crystal	symmetry	functional	average volume per atom [Å^3/atom]
K3LuCl6	R-3	r²SCAN+rVV10	30.8